r²SCAN gives AgZn2AlTe4 (I-42m) a lowest optical phonon at the zone centre (negative if imaginary) of 43.68 cm⁻¹, a mean lattice thermal conductivity at 300 K of 4.668 W/(m K), a lattice thermal conductivity across the c axis at 300 K of 4.765 W/(m K), a lattice thermal conductivity along the c axis at 300 K of 4.474 W/(m K) and a mean lattice thermal conductivity at 300 K with a single isotope of each element of 4.729 W/(m K).

PET-MAD-S 1.6 (machine-learned potential) gives MgCdSi2P4 (I-4, #82) (under biaxial strain of +2.4% in the (001) plane, other dimensions fixed) a lowest optical phonon at the zone centre (negative if imaginary) of 94.49 cm⁻¹.

GGA-PBEsol predicts that BaCaN4 (C2) has a lowest optical phonon at the zone centre (negative if imaginary) of 124.2 cm⁻¹.

Experimentally, unstrained Mg2SiO4 (forsterite, Pnma) has a size of the birefringence of 0.035 (at 589 nm). Experimentally, unstrained Mg2SiO4 (olivine) has a refractive index of 1.651 (at 589 nm, mean index). GGA-PBEsol predicts that dimagnesium silicate (Mg2SiO4) (P-3m1, #164) (+3% (0001) biaxial strain) has a lowest optical phonon at the zone centre (negative if imaginary) of 155.4 cm⁻¹, a mean electronic relative permittivity of 2.881, a long-wavelength refractive index (mean over directions) of 1.697 and a birefringence (extraordinary less ordinary index) of 0.014.

r²SCAN gives thorium nitride fluoride (ThNF) (R-3m, #166) (+0.75% (0001) biaxial strain) a lowest optical phonon at the zone centre (negative if imaginary) of 98.37 cm⁻¹.

PET-OMAD-S (machine-learned potential) gives SrHg2Si2 (I4/mmm, #139) a lowest optical phonon at the zone centre (negative if imaginary) of -40.45 cm⁻¹.

GGA-PBEsol gives Al4C2SSe (I-4, #82) a lowest optical phonon at the zone centre (negative if imaginary) of 157.4 cm⁻¹, a mean electronic relative permittivity of 7.074 and a long-wavelength refractive index (mean over directions) of 2.660.

rev-vdW-DF2 predicts that silicon monophosphide (SiP) (R-3m, #166) (external pressure of 1.5 GPa) has a lowest optical phonon at the zone centre (negative if imaginary) of 105.5 cm⁻¹.

HSE predicts that Ru2CuAl3 (Cmmm) (at 5 GPa) has a lowest optical phonon at the zone centre (negative if imaginary) of 155.0 cm⁻¹.

GGA-PBEsol gives Li2BaAsP (I4mm, #107) a lowest optical phonon at the zone centre (negative if imaginary) of 86.83 cm⁻¹.

BEEF-vdW predicts that WSiGe (P3_212, #153) has a lowest optical phonon at the zone centre (negative if imaginary) of 121.2 cm⁻¹.

GGA-PBEsol predicts that CrB-type calcium monosilicide (-2% strain applied along the [100] axis) has a lowest optical phonon at the zone centre (negative if imaginary) of 157.3 cm⁻¹, an electron-phonon coupling constant λ of 0.257 and an electrons' mean free path at 300 K of 9.125 nm.